Simulation summary

With r2SCAN, we obtain for Hf on a lattice site in Rh (remark: the same calculation in PBEsol missed its lab check) a relaxation volume of 5.7 Å3, a rate of change of formation energy with (111) in-plane biaxial tensile strain of -146 meV/% and a strain derivative of the defect formation energy under uniaxial tension along [100] of -39 meV/%.
With r²SCAN+rVV10, we obtain for a freestanding anatase (I41/amd) TiO2 (100) slab with 6 cation layers (zero adsorbate coverage) (remark: not checked against measurements) a mean cation q_Bader (cation layer 1 from the surface, two-face average) of 2.28 e, a mean cation q_Bader (cation layer 2 from the surface, two-face average) of 2.33 e and a mean cation q_Bader (cation layer 3 from the surface, two-face average) of 2.36 e.
With B2GP-PLYP-D3(BJ)//ωB97X-D3(BJ), we obtain for the gas-phase ion-pair formation e⁻ + BMeEt → BMe⁺ + C2H5⁻ + e⁻ (remark: not checked against measurements) a thermochemical threshold at 0 K of 12.03 eV.
With ωB97M-V//ωB97X-D3(BJ), we obtain for gaseous [CuI]2 (name: copper monoiodide dimer) a positive-ion energy change on relaxing from the neutral's geometry of -0.20 eV and an energy change on anion relaxation after vertical electron attachment (with structural rearrangement) of -0.86 eV.
With harmonic transition-state theory on RPBE//rev-vdW-DF2, we obtain for the reaction Ru(Me-amd)* + O* → Ru* + CH3NC(CH3)(O)NCH3* on Ru(10-11) (Me-amd: N,N'-dimethylacetamidinate) a log10 of the site-normalized forward rate constant in s⁻¹ at unit coverages, 200 °C of -11.2, a log10 of the site-normalized forward rate constant in s⁻¹ at unit coverages, 300 °C of -6.9, a log10 of the site-normalized forward rate constant in s⁻¹ at unit coverages, 400 °C of -3.9 and a log10 of the reverse rate constant in s⁻¹ at 300 °C, per site at unit coverages of 0.6.
Calculations on a 2-atom Al cluster on 4H-SiC(0001), with one H on each top Si atom (unreacted with the surface) with PBEsol (remark: the same calculation in r2SCAN+rVV10 missed its lab check) yield an energy of the heaped or upright form less the flat-lying form of 0.28 eV.
Calculations on the reaction Al(CH3)3* → Al(CH3)2* + CH3* on Al/Ni-terminated NiAl(110) precovered with 3.7 (Cp) per nm² (1.64 nm² of surface per periodic cell) with rev-vdW-DF2 (remark: the barrier may be too high, as the path starts above the reactants' lowest state; the saddle has no imaginary mode on a rigid slab; the saddle is mainly another motion than the bond's breaking) yield a d(Al–C) at the transition state for the bond being cleaved of 2.06 Å, a net Bader charge of the adsorbate at the transition state of -0.13 e and a ZPE correction to E_a,fwd of 0.04 eV.
With ωB97X-D3(BJ), we obtain for gaseous Ga(OEt)3⁻ (doublet, anion of: triethoxogallium) a center-to-ligand Ga-O separation of 1.873 Å, a θ_min(O–Ga–O) of 107 deg and a widest O–Ga–O angle of 108 deg.
Calculations on the aqueous cleavage of the Si-C bond of Si(OH)3-CH=CH2 (a cluster model of a low-k film, as made or after a plasma) by OH⁻ (associative attack at 1 molar etchant, with 3 more water molecules included explicitly) with ωB97M-V/SMD//B3LYP-D4 (remark: this method missed its lab check; B3LYP-D4 and ωB97M-V disagree, so the saddle may be misplaced) yield a free energy of activation ΔG_act (25 °C, max. rise from reactants or any prior minimum) of 106.7 kJ mol⁻¹, a common logarithm of the transition-state theory (TST) rate per bond per second in 1 molar etchant at 25 °C of -5.9 and a log10 of the dilute-limit bimolecular TST rate constant per bond in M⁻¹ s⁻¹ at 25 °C of -4.6.
Calculations on the reaction Ru(acac)2(CO)2 → Ru(acac)2(CO)* + CO (Ru(acac)2(CO)2 = bis(acetylacetonato)dicarbonylruthenium) at a full inhibitor layer of bis(dimethylamino)dimethylsilane (bound by SiMe2(NMe2)2 + H* → SiC4H12N* + C2H7N; 2.1 per nm²), less one molecule per cell, on amorphous SiO2 with 4.1 OH per nm² (1.45 nm² cell) with HSE06-D3(BJ)//r²SCAN+rVV10 (remark: not checked against measurements; one patch of a glass that a learned potential made; the reference layer relaxed to a lower form; the slab has a lower form) yield a ΔE_rxn (separated reactants → adsorbed products) of 0.54 eV and a ΔE, separated reactants → separated products of 0.78 eV.
With r²SCAN+rVV10, we obtain for adsorbed HF on θ-phase TaN(0001) with every next-layer N site taken by NH (undissociated, 1.12 molecules/nm²) (remark: not checked against measurements; an idealized termination) an adsorbate binding energy E_b (more negative = stronger binding) of -0.48 eV.
With transition-state theory on r²SCAN+rVV10, we obtain for the etch step *MoO2 + *O → MoO3(g) (the Mo is an adatom, and takes O from the terrace) on Mo(110) with 0.9 O/nm² on the terrace (simulation cell with a 1.12 nm² cross-section parallel to the surface) (remark: not checked against measurements; the products lie above the transition state) a log10 k for crossing the barrier at 25 °C (k in s⁻¹) of -4.8, a log10 k for crossing the barrier at 250 °C (k in s⁻¹) of 3.0 and a log10 k for crossing the barrier at 600 °C (k in s⁻¹) of 7.1.
Calculations on an O atom (bonded to 4 In; 2.84 Å from the defect) at an O vacancy (charge 0; the missing O was bonded to 2 In and 2 Zn; nearest metals Zn at 1.6 Å, In at 1.9 Å, In at 2.2 Å, Zn at 2.4 Å and In at 3.5 Å) in amorphous InGaZnO_x (In/Ga/Zn molar ratio 2/1/1) with r2SCAN (remark: such values missed their lab check; a learned potential made the glass) yield a ¹⁷O quadrupole coupling constant (C_Q) of 2.01 MHz and an electric field gradient asymmetry parameter of 0.83.
With DLPNO-CCSD(T)/CBS//B3LYP-D4 plus ωB97M-V/SMD solvation, we obtain for the aqueous cleavage of the Si-O bond of SiH(SiH3)2-OH (a cluster model of silicon) by HF2⁻ (associative attack at 1 molar etchant, with 3 more water molecules included explicitly) (remark: this method missed its lab check) a reactant-complex free energy at 25 °C, referenced to the free reactants of 25.9 kJ mol⁻¹, a Gibbs free energy of the first transition state (Si-F bond formation and 2 H transfers) relative to the separated reactants at 25 °C of 63.8 kJ mol⁻¹, a Gibbs free energy change for forming the intermediate adduct from the separated reactants at 25 °C of 42.5 kJ mol⁻¹, a Gibbs free energy of TS2 (Si–O bond cleavage with 2 H transfers) relative to the separated reactants at 25 °C of 59.2 kJ mol⁻¹ and a ΔG of the product complex vs. separated reactants (25 °C) of 4.2 kJ mol⁻¹.
With harmonic transition-state theory on r²SCAN+rVV10//rev-vdW-DF2, we obtain for the reaction CH2C* → CHC* + H* on Ir(111) precovered with 3.9 I per nm² (1.03 nm² cell) (remark: the same calculation in rev-vdW-DF2 missed its lab check on clean surfaces' barriers) a decadic logarithm of the forward rate coefficient in s⁻¹ at 200 °C of -1.8, a decadic logarithm of the forward rate coefficient in s⁻¹ at 300 °C of 0.9, a decadic logarithm of the forward rate coefficient in s⁻¹ at 400 °C of 2.8 and a log10 of the reverse rate constant in s⁻¹ at 300 °C, per site at unit coverages of 6.5.
With DD-RSH-CAM, we obtain for P incorporated on the Al sublattice in ordered Sc0.125Al0.875N (Cm, no. 8) (ordered alloy, Wyckoff position 2a, coordinated by 4 N at an average distance of 1.91 Å) (remark: a charge may not be stable) a zero-phonon line energy E_ZPL for capture of a hole by the defect with charge -1 of 4.89 eV, an E_rel (h⁺ capture at q = -1) of 1.57 eV, an average phonon energy for hole capture in charge state -1 of 54 meV, a Huang–Rhys factor (lower bound) for hole capture in the -1 charge state of 29.3, a crossing-point barrier for nonradiative multiphonon hole capture by the center in charge state -1 of 1.75 eV and a PL peak position for radiative hole capture by the -1 charge state of 3.32 eV.
With r²SCAN on r²SCAN+rVV10 geometries, we obtain for a surface Ru atom (bonded to 6 Al and 4 Ru, and to O and C of the adsorbate; 0.1 Å above the adsorbate-free surface's top heavy atom; one of 2 alike) beside reacted Cr(CO)6 (split into C5CrO5 (on Al and Ru) and CO (on Al and Ru)) on bare RuAl(110) surface (at a coverage of 1.00/nm²) (remark: other products may be lower) a Bader atomic charge q(Ru) in the electronic ground state of -1.43 e and a final-state Bader charge of Ru, including the core-hole charge of -1.32 e.
Calculations on Al(C2H5)2(2,4-pentanedionate) on Al3Sc(111) with Al/Sc termination (acac: acetylacetonate) with optB88-vdW//rev-vdW-DF2 (remark: the same calculation in rev-vdW-DF2 missed its lab check) yield an adsorption energy ΔE_ads (exothermic negative) of -1.55 eV and an E_f (vs. Al(s), CH4(g), H2O(g), H2(g)) of 4.29 eV.
Calculations on the gas-phase dissociation SbH2(OiPr) → SbH(OiPr) + H with CCSD(T)//ωB97X-D3(BJ) (remark: not checked against measurements) yield a bond strength (BDE, 0 K) of 2.72 eV.
With r2SCAN, we obtain for an N atom (bonded to 6 Ti at 2.10 to 2.15 Å; 3.0 Å from the defect's centre; 2.2 Å into the electrode from the electrode's outer plane) at an N vacancy (4.3 Å into the electrode from the electrode's outer plane) in a stack of amorphous Al2O3 sandwiched between TiN(001) electrodes with 5.2 additional O atoms/nm² (remark: one small model of the interface; the stack has a lower, rebuilt form) a net atomic charge of N from Bader analysis of the ground state of -1.85 e.
Calculations on N,N-dimethylsilylamine adsorbed on clean Co(0001) (undissociated, 1.19 molecules/nm²) with r²SCAN+rVV10 (remark: partly dissociated, with a bond stretched by over 18%; at best metastable, as a reacted form is lower in r2SCAN+rVV10) yield a slab deformation energy of 0.15 eV, an adsorbate preparation energy of 2.02 eV, an interaction energy between the distorted adsorbate and distorted surface of -4.75 eV and an E_ads,nl (nonlocal dispersion part of the adsorption energy) of -0.57 eV.
Calculations on a Ta interstitial in Si2Ta (P6222, no. 180) with PBEsol + defect scattering theory (remark: not checked against measurements; less reliable, as a host atom has left its site) yield a Tr(Δρ_0)/(3c) (c → 0) of 73.2 μΩ cm per at.%.
Calculations on the reaction H(g) + CH3* → CH2* + H2(g) (abstraction by a radical) at a surface C atom on otherwise H-covered diamond(001)-2×1 (H on an adjacent C, 1.01 nm² surface cell) with HSE06-D3(BJ)//r²SCAN+rVV10 (remark: r2SCAN+rVV10 missed its lab check on barriers) yield an activation barrier relative to the adsorbed state of 0.29 eV, a ΔE_TS with reactants at infinite separation as reference of 0.29 eV, a reverse activation barrier measured from the adsorbed final state of 0.48 eV and an overall energy barrier including desorption (largest rise from any state to a later one) of 0.29 eV.
With HSE06, we obtain for Mn on a lattice site in Si (charge -1, spin 2, about Cs symmetry, nucleus: Si with 3 Si at 2.33 Å and 1 Mn at 2.43 Å, 2.43 Å from the atom with the most spin) (remark: may be spin-contaminated) a Voronoi spin population of the atom of 0.009 electrons, a N_s↑ − N_s↓ in the atom's PAW sphere of -0.008 electrons, an atomic p spin population ρ_p (PAW sphere) of -0.018 electrons and a N_d↑ − N_d↓ in the atom's PAW sphere of 0.006 electrons.
With optB86b-vdW on r²SCAN geometries, we obtain for diffusion of interstitial Mn in NTa2 (P-31m, no. 162) (remark: not checked against measurements) a migration barrier within the (001) plane of 1.00 eV, a migration energy for three-dimensional diffusion of 1.39 eV, a formation energy of the highest transition state for Mn migration, referenced to bulk Mn of 5.95 eV, an E_int − E_min, with E_int for the true interstitial and E_min for the lowest-energy form, on a host site of 0.00 eV and an interstitial migration energy E_m along a path that never takes a substitutional site of 1.00 eV.
Calculations on an additional Cl atom in a-Ti42Si8N50 (in one cell, at the most stable site, with nearby atoms Si 2.16, Ti 2.55, Ti 3.09 Å away, without zero-point energy) with r2SCAN (remark: not checked against measurements; the glass itself settled at a site, which makes this unsure; a site's energy may be too low, if the glass itself settled; a most stable site has a host atom moved to another place, and a lower one may have been missed; a learned potential made the glass) yield a ΔE_sol per atom from Cl2(g) at the lowest-energy site of -1.77 eV.
With optB88-vdW//rev-vdW-DF2, we obtain for a layer of atomically adsorbed nitrogen on the Si termination of ZrSi2(021) (axis convention c < a < b) (0.92 nm² of surface per periodic cell) (remark: not checked against measurements; the surface itself rearranges; at best metastable in rev-vdW-DF2; lies above a mixture of thinner and denser layers in rev-vdW-DF2) a ΔE_f per adsorbate at 15.3 nm^-2 vs. N2(g), mean of -1.06 eV.
Calculations on the reaction Si-O + NH3 → Si-NH2 + H-O of one molecule with one Si-O bond in a-MgSiO3 (for cleavage of one typical 1.62 Å bond between the Si under attack (bound to 4 O) and the departing O (bound to 1 Si and 3 Mg, at 80°, 128° and 139° to that bond)) with rev-vdW-DF2 on r²SCAN+rVV10 geometries (remark: not checked against measurements; a learned potential made the glass; other bonds change too; the search is unsure in glasses with a metal; counted from a lower form of the glass) yield a pre-reaction complex (PRC) formation energy from the free gas molecule and the empty glass host of 1.13 eV.
With optB88-vdW//rev-vdW-DF2, we obtain for the reaction Ti(N(CH3)2)3(Cp)* → Ti(N(CH3)2)3* + (Cp)* on Al-terminated γ-TiAl(110) (remark: the same calculation in rev-vdW-DF2 missed its lab check; no saddle, and the path may rise further) a proposed-path barrier height above the adsorbed initial state of 0.64 eV and an E_a,app along the proposed path (gas-phase reactant as reference) of -0.55 eV.
Calculations on CaHfO3 in its perovskite form (film orientation: (111), biaxial strain: 0%, SG: P21/c) with DD-PBE0 on r²SCAN+rVV10 geometries (remark: not checked against measurements) yield a calculated bandgap energy of 6.6 eV.
Calculations on the gas-phase reaction TaF4(OEt) → TaHF4 + MeCHO with PBE0-D3(BJ) (remark: not checked against measurements; the saddle lies below the separated products) yield a H_TS − H_reactants at 298 K, single step of 191.6 kJ mol⁻¹ and an entropy of activation at 298 K and 1 bar (one step) of -11 J/(mol K).
Calculations on the gas-phase dissociative electron attachment e⁻ + MeNH2 → CH3⁻ + NH2 (parent molecule: methylamine) with CCSD(T)//ωB97X-D3(BJ) (remark: not checked against measurements) yield a thermochemical threshold at 0 K of 3.47 eV.